Within r²SCAN, cubic AlNbRu2 (space group Fm-3m, no. 225) is found to have a density of 9.18 g/cm³, an energy above competing phases of -185 meV/atom and a cohesive energy of 6.40 eV/atom.
Within r²SCAN, orthorhombic Al2Ta2GeSi (space group Amm2, no. 38) is found to have a density of 9.10 g/cm³, an energy above competing phases of 147 meV/atom, a cohesive energy of 5.54 eV/atom and a states at Fermi level of 0.22 per eV per atom.
Within r²SCAN+rVV10, orthorhombic H4Si2C2OF2 (space group Imm2, no. 44) is found to have a density of 1.95 g/cm³, an energy above competing phases of 18 meV/atom and a cohesive energy of 4.90 eV/atom.
Within r²SCAN+rVV10, monoclinic Mg3Se2S (space group C2, no. 5) is found to have a density of 2.93 g/cm³, an energy above competing phases of 39 meV/atom and a cohesive energy of 3.83 eV/atom.
rhombohedral MoIn23Sc8S48 (space group R3, no. 146) was studied in r²SCAN, where its density equals 4.38 g/cm³, its energy above competing phases equals 50 meV/atom and its cohesive energy equals 4.02 eV/atom.
Within r²SCAN, Ba8RuTa15O48 (space group P312) is found to have a density of 6.92 g/cm³, an energy above competing phases of 20 meV/atom and a cohesive energy of 7.03 eV/atom.
orthorhombic FeMn2Zr2Si (space group Cmcm, no. 63) was studied in r²SCAN, where its density equals 6.87 g/cm³, its energy above competing phases equals 61 meV/atom, its cohesive energy equals 4.94 eV/atom and its states at Fermi level equals 0.43 per eV per atom.
Experiment gives Ag2SiS3 (monoclinic, P21/c) a density of 4.3988 g/cm³ (calculated from X-ray cell). Within r²SCAN+rVV10, monoclinic Ag2SiS3 (space group C2/m, no. 12) is found to have a density of 4.39 g/cm³, an energy above competing phases of 57 meV/atom and a cohesive energy of 3.80 eV/atom.
Cd3Zn7Al4Se15 (space group Cm) was studied in r²SCAN, where its density equals 4.83 g/cm³, its energy above competing phases equals 45 meV/atom and its cohesive energy equals 3.11 eV/atom.
Mg26BeO27 (space group Fm-3m) was studied in r²SCAN+rVV10, where its density equals 3.62 g/cm³, its energy above competing phases equals 37 meV/atom and its cohesive energy equals 5.36 eV/atom.
monoclinic Ga2Cu2Te3Se (space group C2, no. 5) was studied in r²SCAN+rVV10, where its density equals 5.93 g/cm³, its energy above competing phases equals 12 meV/atom and its cohesive energy equals 3.44 eV/atom.
Within r²SCAN, rhombohedral HfGaLaBaO6 (space group R3, no. 146) is found to have a density of 7.85 g/cm³, an energy above competing phases of 66 meV/atom and a cohesive energy of 6.47 eV/atom.
Within r²SCAN+rVV10, monoclinic Zn2CdTe3 (space group Cc, no. 9) is found to have a density of 5.75 g/cm³, an energy above competing phases of 5 meV/atom and a cohesive energy of 2.56 eV/atom.
LaCo2Si2 (space group P21/c) was studied in r²SCAN, where its density equals 6.25 g/cm³, its energy above competing phases equals 17 meV/atom, its cohesive energy equals 5.18 eV/atom and its states at Fermi level equals 0.37 per eV per atom.
rhombohedral ScTlS2 (space group R-3m, no. 166) was studied in r²SCAN, where its density equals 5.59 g/cm³, its energy above competing phases equals -19 meV/atom and its cohesive energy equals 4.58 eV/atom.
When HgSe (sphalerite, F-43m) is measured, the density is 8.25 g/cm³. Within rev-vdW-DF2, HgSe (space group Pnma) is found to have a density of 8.44 g/cm³ and an energy above competing phases of 43 meV/atom.
Within r²SCAN, orthorhombic TiMg19O20 (space group Cmmm, no. 65) is found to have a density of 3.68 g/cm³, an energy above competing phases of 33 meV/atom and a cohesive energy of 5.28 eV/atom.
rhombohedral RuC4O2N2 (space group R-3m, no. 166) was studied in r²SCAN, where its density equals 1.89 g/cm³ and its cohesive energy equals 6.04 eV/atom.
Within r²SCAN, rhombohedral LaBaSe2 (space group R-3m, no. 166) is found to have a density of 5.65 g/cm³, an energy above competing phases of 31 meV/atom, a cohesive energy of 5.05 eV/atom and a states at Fermi level of 0.45 per eV per atom.
GeTa2O6 (space group Cc) was studied in r²SCAN, where its density equals 7.74 g/cm³, its energy above competing phases equals 18 meV/atom and its cohesive energy equals 6.78 eV/atom.
When InN (P63mc) is measured, the density is 6.78 g/cm³ (wurtzite) and the cohesive energy is 3.86 eV per atom (heats of formation). InN was studied in r²SCAN+rVV10, where its density equals 6.91 g/cm³ and its cohesive energy equals 3.86 eV/atom.
orthorhombic Nb2Ge (space group Pnma, no. 62) was studied in GGA-PBEsol, where its density equals 8.54 g/cm³, its energy above competing phases equals -4 meV/atom and its states at Fermi level equals 0.41 per eV per atom.
orthorhombic Ac5Si4 (space group Pnma, no. 62) was studied in r²SCAN, where its density equals 7.22 g/cm³, its energy above competing phases equals 11 meV/atom, its cohesive energy equals 4.68 eV/atom and its states at Fermi level equals 0.33 per eV per atom.
tetragonal Ni20BaN4 (space group P4/mmm, no. 123) was studied in r²SCAN, where its density equals 7.52 g/cm³, its energy above competing phases equals 79 meV/atom, its cohesive energy equals 4.57 eV/atom and its states at Fermi level equals 0.81 per eV per atom.
Within r²SCAN, LiGd2SiB3O10 (space group P-1) is found to have a density of 5.50 g/cm³, an energy above competing phases of -2 meV/atom and a cohesive energy of 6.67 eV/atom.
Experimentally, Bi2S3 (bismuthinite, Pnma) has a density of 6.808 g/cm³ (299 K, X-ray cell volume). hexagonal Bi2S3 (space group P6_3mc, no. 186) was studied in rev-vdW-DF2, where its density equals 6.48 g/cm³ and its energy above competing phases equals 20 meV/atom.
Within r²SCAN, Cs2PdGeO4 (space group P42/m) is found to have a density of 4.37 g/cm³, an energy above competing phases of 68 meV/atom and a cohesive energy of 4.06 eV/atom.
rhombohedral Sr4BaO5 (space group R-3m, no. 166) was studied in r²SCAN, where its density equals 5.27 g/cm³, its energy above competing phases equals 58 meV/atom and its cohesive energy equals 5.22 eV/atom.
Co3CuGe4 (space group Pm) was studied in GGA-PBEsol, where its density equals 8.40 g/cm³, its energy above competing phases equals 15 meV/atom and its states at Fermi level equals 0.31 per eV per atom.
orthorhombic RhSc3S6 (space group Fdd2, no. 43) was studied in r²SCAN+rVV10, where its density equals 3.62 g/cm³, its energy above competing phases equals 118 meV/atom and its cohesive energy equals 5.40 eV/atom.
Within r²SCAN+rVV10, monoclinic Al8InZn6Sb9Te6 (space group C2, no. 5) is found to have a density of 4.91 g/cm³, an energy above competing phases of 30 meV/atom and a cohesive energy of 3.09 eV/atom.
rhombohedral InAcO3 (space group R3c, no. 161) was studied in r²SCAN, where its density equals 8.82 g/cm³, its energy above competing phases equals 21 meV/atom and its cohesive energy equals 5.66 eV/atom.